First-principles data

intermetallic Sr₂ZnAl₂ (space group C2/m) / r2SCAN meta-GGA / (ρλ)_max (worst transport axis): 37.4 ×10⁻¹⁶ Ω m²
YPt3 (space group P63/mmc) / r2SCAN meta-GGA / (ρλ)_max (worst transport axis): 13.0 ×10⁻¹⁶ Ω m²
intermetallic HfNi₂Pd (space group P4/mmm) / r2SCAN meta-GGA / (ρλ)_max (worst transport axis): 66.4 ×10⁻¹⁶ Ω m²
intermetallic MnAg₂Au (space group Pmm2) / r2SCAN meta-GGA / (ρλ)_max (worst transport axis): 13.9 ×10⁻¹⁶ Ω m²
intermetallic Ru₂RhAl₃ (space group P4/mmm) / r2SCAN meta-GGA / (ρλ)_max (worst transport axis): 10.7 ×10⁻¹⁶ Ω m²
intermetallic CaLa₅Mg₄ (space group P4/mmm) / r2SCAN meta-GGA / (ρλ)_max (worst transport axis): 248 ×10⁻¹⁶ Ω m²
intermetallic Sr₂Ca₇ (space group P-62m) / r2SCAN meta-GGA / (ρλ)_max (worst transport axis): 26.0 ×10⁻¹⁶ Ω m² / current spin polarization: 4 %
Mn₂Se₃ (manganese selenide) (space group R-3m) / r2SCAN+rVV10 / (ρλ)_max (worst transport axis): 57.4 ×10⁻¹⁶ Ω m² / current spin polarization: 100 %
intermetallic Mg₆ZnIn₁₂ (space group R-3) / r2SCAN meta-GGA / (ρλ)_max (worst transport axis): 13.1 ×10⁻¹⁶ Ω m²
ordered Ta₁.₅Nb₀.₅Se (space group P4mm) / r2SCAN+rVV10 / (ρλ)_max (worst transport axis): 35.2 ×10⁻¹⁶ Ω m²
YMn3Ge2 (space group C2/m) / r2SCAN meta-GGA / (ρλ)_max (worst transport axis): 88.8 ×10⁻¹⁶ Ω m²
CuAu2 (space group I4/mmm) / r2SCAN meta-GGA / (ρλ)_max (worst transport axis): 9.27 ×10⁻¹⁶ Ω m²
Y2InGa9 (space group P4/mmm) / r2SCAN meta-GGA / (ρλ)_max (worst transport axis): 14.7 ×10⁻¹⁶ Ω m²
intermetallic TaFe₂Al₅ (space group I4/mmm) / r2SCAN meta-GGA / (ρλ)_max (worst transport axis): 41.5 ×10⁻¹⁶ Ω m²
LaCo₃B (lanthanum cobalt boride) (space group Imma) / r2SCAN meta-GGA / (ρλ)_max (worst transport axis): 35.0 ×10⁻¹⁶ Ω m² / current spin polarization: 51 %
La₃Ge₄ (lanthanum germanide) (space group Cmcm) / r2SCAN meta-GGA / (ρλ)_max (worst transport axis): 66.2 ×10⁻¹⁶ Ω m²
Zr₂AlSi₂ (zirconium aluminum silicide) (space group Immm) / r2SCAN meta-GGA / (ρλ)_max (worst transport axis): 20.9 ×10⁻¹⁶ Ω m²
intermetallic Na₄AuTl (space group Fmmm) / r2SCAN meta-GGA / (ρλ)_max (worst transport axis): 37.7 ×10⁻¹⁶ Ω m²
La₃Co₂Ge₄ (lanthanum cobalt germanide) (space group C2/m) / r2SCAN meta-GGA / (ρλ)_max (worst transport axis): 45.7 ×10⁻¹⁶ Ω m²
Mg₃Pd₄Pt₃P₂ (magnesium palladium platinum phosphide) (space group Cmmm) / r2SCAN meta-GGA / (ρλ)_max (worst transport axis): 20.5 ×10⁻¹⁶ Ω m²
Zr₂Ir₂Ge (zirconium iridium germanide) (space group C2/c) / r2SCAN meta-GGA / (ρλ)_max (worst transport axis): 41.7 ×10⁻¹⁶ Ω m²
ErCo₃Si₂ (erbium cobalt silicide) (space group Imma) / r2SCAN meta-GGA / (ρλ)_max (worst transport axis): 43.8 ×10⁻¹⁶ Ω m²
YHfPt₄Si₂ (yttrium hafnium platinum silicide) (space group Amm2) / r2SCAN meta-GGA / (ρλ)_max (worst transport axis): 56.9 ×10⁻¹⁶ Ω m²
intermetallic YbRhIn₅ (space group P4/mmm) / r2SCAN meta-GGA / (ρλ)_max (worst transport axis): 22.5 ×10⁻¹⁶ Ω m²
TaV2Sb (space group Ama2) / r2SCAN meta-GGA / (ρλ)_max (worst transport axis): 40.0 ×10⁻¹⁶ Ω m²
intermetallic Sc₂Ni₂Ga (space group C2/c) / r2SCAN meta-GGA / (ρλ)_max (worst transport axis): 25.3 ×10⁻¹⁶ Ω m²
Nb₃C₂P (space group P6₃/mmc) / r2SCAN meta-GGA / (ρλ)_max (worst transport axis): 15.2 ×10⁻¹⁶ Ω m²
BaPdAuGe₂ (barium palladium gold germanide) (space group P4/nmm) / r2SCAN meta-GGA / (ρλ)_max (worst transport axis): 40.9 ×10⁻¹⁶ Ω m²
intermetallic LaFeNi (space group Imma) / r2SCAN meta-GGA / (ρλ)_max (worst transport axis): 31.2 ×10⁻¹⁶ Ω m²
intermetallic ScHfFeCu (space group P4mm) / r2SCAN meta-GGA / (ρλ)_max (worst transport axis): 10.4 ×10⁻¹⁶ Ω m² / current spin polarization: 34 %
intermetallic Zr₆TaZn₅ (space group Immm) / r2SCAN meta-GGA / (ρλ)_max (worst transport axis): 18.4 ×10⁻¹⁶ Ω m²
EuNi₄B (europium nickel boride) (space group P6/mmm) / r2SCAN meta-GGA / (ρλ)_max (worst transport axis): 21.6 ×10⁻¹⁶ Ω m² / current spin polarization: -39 %